Calculated properties

- zinc-blende InP [F-43m], As on In's site, charge +1, spin 1/2, about Td symmetry, nucleus: As with 4 P at 2.45 to 2.47 Å, part of the defect, 2.45 Å from the atom with the most spin: DD-PBE0 on HSE06 geometries (remark: the isotropic part lacks core polarization) Fermi contact hyperfine constant of ⁷⁵As 2933 MHz, ⁷⁵As anisotropic HFCC (A∥ − A_iso)/2 0.00 MHz
- vacant oxygen site near the boundary between amorphous SiO2 and the (-201) face of β-phase Ga2O3, 3.7 Å into the β-Ga2O3 from interface 1, at a site bonded to 3 Ga, Fermi level at the VBM of β-Ga2O3, against O2 molecules: DFT (r2SCAN) (remark: one site in one model; not converged with the cell's size; not checked against measurements) E_f (q = +1) 2.95 eV
- Mn substituting for Sc at the Al3Sc(111)/N-terminated TiN(111) coincidence interface, one impurity atom per 0.87 nm², near-coincidence match of 1:4 surface cells, in-plane rotation 0°, misfit accommodated by straining TiN -3.4% and -3.4%: DFT (r2SCAN) (remark: not checked against measurements; an idealized interface, with no sites tried inside the TiN) segregation energy at the most stable site, relative to a substitutional site in bulk Al3Sc (negative = favorable segregation) -0.28 eV
- clean SnO2(110) (rutile), reaction Sn(tfac)4* + 4 H* (on O) → Sn vacancy holding 4 H + Sn(tfac)4(g) (tfac = trifluoroacetylacetonate) at a top Sn atom (originally bonded to 5 O), surface unit cell of 1.29 nm²: r2SCAN+rVV10 (remark: not checked against measurements; a state may be metastable; crowded by its periodic images; sensitive to the slab's thickness) E_des of the etch product 3.72 eV
- ZnCl2 + SiH(CH3)3 → ZnHCl + SiCl(CH3)3 (gas-phase ligand exchange): transition-state theory with Eckart tunneling on PW6B95-D3(BJ)//ωB97X-D3(BJ) (remark: not checked against measurements) log10 of the bimolecular rate constant in cm³/(molecule·s) at 100 °C (high-pressure limit) -24.1, log10 of the bimolecular rate constant in cm³/(molecule·s) at 200 °C (high-pressure limit) -21.9, log10 of the bimolecular rate constant in cm³/(molecule·s) at 300 °C (high-pressure limit) -20.4, log10 of the bimolecular rate constant in cm³/(molecule·s) at 400 °C (high-pressure limit) -19.3
- In-Ga-O in the amorphous phase (In:Ga at. ratio 1:2), O atom (neighbours Ga at 1.84 Å (which has 5 O), Ga at 1.85 Å (5 O), In at 2.17 Å (6 O)), defect-free, melt-quenched sample 6, broadened by 1 eV, energy scale aligned to the experimental peak of ZnO: r2SCAN with half a core hole (remark: such values missed their lab check; a learned potential made the glass) leading-edge position of the O K-edge XAS at σ_abs = 0.25 Mb 532.41 eV, O K-edge absorption centroid position in the 528–548 eV window 539.34 eV, O K-edge XAS peak position (1st of 3 peaks) 534.7 eV, energy position of oxygen K-edge XANES peak 2 of 3 538.0 eV, O K-edge XANES peak position (peak 3 of 3) 541.0 eV
- amorphous indium gallium zinc oxide with an atomic ratio of In:Ga:Zn = 1:3:6, O atom (bonded to 1 In, 1 Ga and 1 Zn; 2.86 Å from the defect) at interstitial H (charge -1; as a hydroxyl; nearest metals Zn at 2.4 Å, In at 2.6 Å, Ga at 2.6 Å, Ga at 2.6 Å and Zn at 2.7 Å): DFT (r2SCAN) (remark: such values missed their lab check; a learned potential made the glass; metals trap two of the electrons, and in HSE06 such forms are almost never as stable as charge +1) NQCC C_Q for ¹⁷O 3.65 MHz, quadrupole asymmetry parameter η 0.61
- hydroxylated MgO (111) facet (initially 13.1 bridging OH/nm²) at a surface uptake of 6.6 HCl/nm², removal of one surface atom as MgCl2(g), surface unit cell of 0.92 nm²: HSE06//r2SCAN+rVV10 (remark: not checked against measurements; a rebuilt layer, which a real surface needn't reach; an upper bound) removal energy at the easiest site found, with any ligands taken from the surface 2.38 eV
- rutile GeO2 [P42/mnm], interstitial B, charge +3, no free-carrier scattering, 1e20 defects/cm³: HSE06 (partly with r2SCAN force constants) + T-matrix and Boltzmann transport (remark: the same calculation in r2SCAN missed its lab check on dopants that give free carriers; the defect's scattering is probably a little low) lattice thermal conductivity perpendicular to the c axis at 300 K 31.8 W/mK, phonon thermal conductivity parallel to the c-axis at T = 300 K 49.2 W/mK
- InAlP2 (P-4m2) doped with magnesium to 3.4×10²⁰ cm⁻³ (3.12% of the aluminum sites), ordered alloy, neutral dopants in a periodic supercell, undoped r2SCAN lattice parameters, without SOC: LAK on r2SCAN geometries (remark: not checked against measurements) height of the valence-band maximum (VBM) above the Fermi energy 0.133 eV, height of the conduction-band minimum (CBM) above the Fermi energy 2.441 eV
- an α-In2Se3-type monolayer of Ga2SSe2 (S-Ga-Se-Ga-Se from the bottom), the polar form is the one with its fourfold metal below, uniform polarization reversal at fixed lattice: r2SCAN+rVV10 (remark: not checked against measurements) barrier for switching out of the polar form 88.30 meV per 5-atom cell, E_b (reversed → polar) 56.71 meV per 5-atom cell
- H/Mo3Si(110) (adatom, Si-terminated surface, preadsorbed Mo at 17.7 nm⁻²), 1.35 nm² surface supercell: RPBE//rev-vdW-DF2 (remark: the same calculation in rev-vdW-DF2 missed its lab check on clean surfaces) energy of formation from H2(g) -0.94 eV, adsorption energy relative to that on the clean surface (positive = destabilized) -1.01 eV
- single Sb adatom at a close-packed step of V(110): transition-state theory on RPBE with PBEsol's prefactor (remark: the same calculation in r2SCAN+rVV10 missed its lab check on barriers; only a scale, as the barrier is under 3 kT) terrace hopping rate per path at 400 °C 1e+11 s⁻¹
- elementary step *Si(CH3)3(OC(CH3)(CHC(CH3)(O))) → *Si(CH3)2(OC(CH3)(CHC(CH3)(O))) + *CH3 over Co(0001): harmonic transition-state theory on rev-vdW-DF2 (remark: this method missed its lab check on barriers; DFT didn't follow the whole path) log10(k_1/s⁻¹), forward step, T = 200 °C -0.2, log10(k_1/s⁻¹), forward step, T = 300 °C 1.9, log10(k_1/s⁻¹), forward step, T = 400 °C 3.4, log10 of the backward rate constant in site⁻¹ s⁻¹ at 300 °C and unit coverages 0.0, log₁₀ of the surface reaction probability per collision from the gas phase at 300 °C -2.0
- α-cristobalite SiO2(101) with a single-silanol density of 4.9 nm⁻², band of the O-H stretch of hydrogen-bonded OH bonded to Si (the higher in wavenumber of 2 such; one mode per cell) at the reacting site after the step O-H* + SiMe3(NEt2) → O-SiMe2(NEt2)* + CH4, 1.6 nm² supercell: rev-vdW-DF2 (remark: such values missed their lab check in r2SCAN+rVV10; the product may have lower forms) ν̃_harm 3385 cm^-1
- bixbyite In2O3, selenium replacing oxygen (Se_O), spin state with total moment 1 μB for defect charge +1 and 0 μB for defect charge 0: DFT (r2SCAN) (remark: one charge is never the lowest (negative U); such barriers missed their lab check, and real ones can be far lower) ΔE_b for electron capture, q = +1 (classical, from potential energy curves along the configuration coordinate) 0.00 eV, Marcus activation energy for electron capture by the defect in charge state +1 0.00 eV
- one Hf-for-Si substitution 5.3 Å deep in ZrSi2(021) with Si termination, b > a > c: RPBE on rescaled rev-vdW-DF2 geometries (remark: the same calculation in rev-vdW-DF2 missed its lab check on pure metals) ΔE_sub (Hf from Hf(s), Si to Si(s)) 2.17 eV
- thermal ALD of Ti5Si3 on Si/Ti-terminated Ti5Si3(0001) from Ti(N(CH3)2)4, then SiH2Cl2, doses: 10 Pa for 2 s then 100 Pa for 10 s, with 5 s purges: a mean-field microkinetic model on optB88-vdW//rev-vdW-DF2 (worse than guessing on published processes) (remark: this model missed its lab check; the model has no sink for the precursor's carbon, so any that stays limits growth; some by-products' volatility is assumed; etching; that may be false, as this functional puts deposition too far uphill; the amount may depend on the film's assumed reach) net Si deposition per ALD cycle at 300 °C -5.6 atoms/nm², net Ti deposition per ALD cycle at 300 °C -9.4 atoms/nm²
- Ni2Al3 intermetallic [P-3m1, No. 164], phosphorus trapped by the nickel vacancy, P coordinated by 8 Al and 3 Ni, vacancy formation energy included, P referenced to P2 gas and removed Ni to elemental Ni: DFT (r2SCAN) (remark: not checked against measurements) heat of solution without zero-point correction 1.08 eV, heat of solution with zero-point correction 1.09 eV
- Al(C2H5)2(dmap) adsorbed on Al/Cu-terminated η2-CuAl(001) (axes b < c < a), dmap: 1-dimethylamino-2-propoxide: optB88-vdW//rev-vdW-DF2 (remark: the same calculation in rev-vdW-DF2 missed its lab check) E_ads (negative if bound) -2.23 eV, ΔE_f (vs. Al(s), CH4(g), H2O(g), NH3(g), H2(g)) 3.23 eV
- bare Rh(111) slab, Cl atom (bonded to P, and to Rh of the surface) of intact adsorbed PCl3, adsorption density 1.01 nm⁻²: RPBE ΔSCF on r2SCAN+rVV10 geometries (remark: not checked against measurements; at best metastable, as a reacted form is lower) Cl 2p3/2 binding energy shift relative to Cl bonded to P in gas-phase PCl3 (work function of the adsorbate-free surface added) -2.22 eV
- amorphous indium gallium zinc oxide with an atomic ratio of In:Ga:Zn = 3:2:1, Ga atom (bonded to 4 O; 2.36 Å from the defect) at an O vacancy (charge +2; the missing O was bonded to 1 In and 2 Ga; nearest metals In at 2.3 Å, Ga at 2.3 Å, Ga at 2.4 Å, In at 2.9 Å and In at 3.4 Å): DFT (r2SCAN) (remark: not checked against measurements; a learned potential made the glass; includes a lasting rearrangement of the glass; without the cell's charged background, about 0.2 eV higher per unit of positive charge; with the core hole its sign may differ) Ga 1s binding energy shift in the initial-state approximation, relative to the Ga mean in the pristine film 0.35 eV, initial-state chemical shift of the Ga 1s XPS binding energy from the same atom's defect-free value 0.01 eV
- amorphous Ga-Zn oxide (Ga:Zn = 2:1), O atom (neighbours Ga at 1.90 Å (which has 3 O), Zn at 1.99 Å (4 O), Ga at 2.14 Å (5 O), Zn at 2.15 Å (4 O); 5.56 Å from the defect) at an O vacancy holding one H (charge 0; as H on metal; the missing O was bonded to 2 Ga and 1 Zn; nearest metals Ga at 1.8 Å, Ga at 1.8 Å, Zn at 2.2 Å, Ga at 3.0 Å and Zn at 3.1 Å): DFT (r2SCAN) (remark: a learned potential made the glass; this form is never the stable one in HSE06) atomic s spin population ρ_s in the PAW sphere 0.005 electrons, l = 1 projected spin population in the atom's PAW augmentation sphere 0.049 electrons
- free sheet of graphene, one impact of a neutral 25 eV Kr atom, incident along the normal, on a line that passes 1.10 Å from C at the top and 1.11 Å from C at the top, slab at 0 K, at the moment of the greatest force on the projectile: PBEsol on r2SCAN geometries (remark: not checked against measurements; one trajectory, not a mean) potential energy U, with U = 0 for the slab at rest and the projectile infinitely far away 10.52 eV